AlH(acac) adsorbed on Al-terminated θ-CuAl2(001), acac: acetylacetonate by rev-vdW-DF2 (remark: the surface itself rearranges) → shortest Al_ads–Al_surf distance 2.60 angstrom, shortest interfacial O–Al bond, adsorbate O to surface Al 1.84 angstrom, shortest interfacial C–Al bond, adsorbate C to surface Al 2.10 angstrom, maximum C–C bond distance in the adsorbate 1.52 angstrom, longest aluminum-oxygen bond length in the adsorbate 1.89 angstrom, longest carbon-oxygen bond length in the adsorbate 1.51 angstrom
AlI3 on the mixed aluminum/scandium-terminated Al3Sc (111) surface by rev-vdW-DF2 → shortest Al_ads–Al_surf distance 2.71 angstrom, shortest interfacial Al–Sc bond, adsorbate Al to surface Sc 3.09 angstrom, shortest interfacial I–Sc bond, adsorbate I to surface Sc 3.12 angstrom, longest aluminum-iodine bond length in the adsorbate 2.73 angstrom
Al(CH3)2Cp adsorbed on Al-terminated Al3Ta(110) by rev-vdW-DF2 (remark: some starts fell apart, so it may be short-lived) → shortest Al_ads–Al_surf distance 2.64 angstrom, shortest interfacial Al–Ta bond, adsorbate Al to surface Ta 2.80 angstrom, shortest interfacial C–Al bond, adsorbate C to surface Al 2.23 angstrom, longest aluminum-carbon bond length in the adsorbate 2.21 angstrom, maximum C–C bond distance in the adsorbate 1.45 angstrom
adsorbed AlHF on Al-terminated RuAl(100) by rev-vdW-DF2 → shortest Al_ads–Al_surf distance 2.71 angstrom, shortest interfacial Al–Ru bond, adsorbate Al to surface Ru 3.07 angstrom, shortest interfacial F–Al bond, adsorbate F to surface Al 1.86 angstrom, shortest interfacial H–Al bond, adsorbate H to surface Al 1.76 angstrom, internal Al-F bond length of the adsorbate 1.90 angstrom, internal Al-H bond length of the adsorbate 1.75 angstrom